Crystal	Symmetry	Case	experimental value	Method	Remark	Result
Sr2CaPbS4	P2/m	-	-	SCAN0	-	theoretical maximum bandgap in the neighbourhood of the Fermi energy 4.000 eV; theoretical E_gap (HOMO-LUMO) 4.000 eV
Cd3PCl3	Pm	aluminum replacing cadmium (site 2 of 3), 1 out of 12	undoped Cd3PCl3 (phase not stated): optical gap = 2.7 eV (UV-visible absorption)	HSE06 hybrid DFT	-	theoretical maximum bandgap in the neighbourhood of the Fermi energy 1.994 eV; theoretical E_gap (HOMO-LUMO) 0.000 eV
Ga3AsSb2	Pmm2	neutral arsenic-on-antimony antisite defect (site 3 of 3), 24-atom simulation cell	-	HSE06 hybrid DFT	-	theoretical maximum bandgap in the neighbourhood of the Fermi energy 0.483 eV; theoretical E_gap (HOMO-LUMO) 0.483 eV
InAl3PAs3	Pm	neutral As vacancy (site 1 of 6), 32-atom cell	-	DD-RSH-CAM	-	theoretical maximum bandgap in the neighbourhood of the Fermi energy 0.781 eV; theoretical E_gap (HOMO-LUMO) 0.000 eV
NiAs-type magnesium selenide	-	neutral magnesium vacancy, 36-atom simulation cell	undoped MgSe (zinc blende, F-43m): band gap = 4.05 eV (300 K)	DFT-LDA	doubtful: the moment doesn't fit the electron count, so bands are partly filled on this k-mesh	theoretical maximum bandgap in the neighbourhood of the Fermi energy 2.136 eV; theoretical E_gap (HOMO-LUMO) 0.000 eV
LiH2AsOF6	Imma	-	-	r2SCAN+rVV10	-	theoretical maximum bandgap in the neighbourhood of the Fermi energy 5.844 eV; theoretical E_gap (HOMO-LUMO) 5.844 eV
InGa3P3As	R3m	Si substituting for As, 1 in 4	-	HSE06 hybrid DFT	doubtful	theoretical maximum bandgap in the neighbourhood of the Fermi energy 0.686 eV; total spin magnetic moment of the cell 0.000 μB; maximum spin magnetic moment on a single atom 0.000 μB
Cs2GeBr6	Fm-3m	neutral Ge vacancy, 36-atom cell	-	r2SCAN meta-GGA	-	theoretical maximum bandgap in the neighbourhood of the Fermi energy 0.367 eV; theoretical E_gap (HOMO-LUMO) 0.367 eV
tungstia	P212121	sulfur replacing oxygen (site 3 of 3), 1 out of 24	WO3 (P21/c): band gap = 2.7 eV (n-type)	B3LYP+SOC	-	theoretical maximum bandgap in the neighbourhood of the Fermi energy 2.069 eV; theoretical E_gap (HOMO-LUMO) 2.069 eV
KRb2As	P63/mmc	phosphorus replacing arsenic, 1 out of 8	-	HSE06 hybrid DFT	-	theoretical maximum bandgap in the neighbourhood of the Fermi energy 0.519 eV; theoretical E_gap (HOMO-LUMO) 0.519 eV
TaLaBa2O6	C2/m	sulfur replacing oxygen (4-fold site), 16.7% S doping	-	r2SCAN meta-GGA	-	theoretical maximum bandgap in the neighbourhood of the Fermi energy 3.305 eV; theoretical E_gap (HOMO-LUMO) 3.305 eV
tetragonal platinous sulfide	-	neutral native platinum interstitial, 32-atom simulation cell, +1.5% equibiaxial strain parallel to (001)	PtS (tetragonal, B17, P42/mmc): band gap = 0.64 eV (polycrystal, thermal gap, p-type)	WC	-	theoretical maximum bandgap in the neighbourhood of the Fermi energy 0.234 eV; theoretical E_gap (HOMO-LUMO) 0.234 eV
LaLuSc2O6	Imm2	Y substituting for Sc, 1 in 6	-	DD-r2SCANH	-	theoretical maximum bandgap in the neighbourhood of the Fermi energy 6.317 eV; theoretical E_gap (HOMO-LUMO) 6.317 eV
dibismuth tetroxide	Pnna	-	BiO2 (monoclinic, C2/c): optical gap = 2.0 eV (powder, UV-Vis diffuse reflectance)	r2SCAN meta-GGA	-	theoretical maximum bandgap in the neighbourhood of the Fermi energy 1.554 eV; theoretical E_gap (HOMO-LUMO) 1.554 eV
post-perovskite magnesium metasilicate	-	lead replacing silicon, 25% Pb doping	undoped MgSiO3 (enstatite, Pbca): band gap = 8.8 eV (300 K, normal-incidence specular reflectance)	DD-RSH-CAM	doubtful	theoretical maximum bandgap in the neighbourhood of the Fermi energy 4.434 eV
CdMgTe2	Pmc21	zinc replacing magnesium, 1 out of 8	-	HSE06+SOC	-	theoretical maximum bandgap in the neighbourhood of the Fermi energy 2.051 eV; theoretical E_gap (HOMO-LUMO) 2.051 eV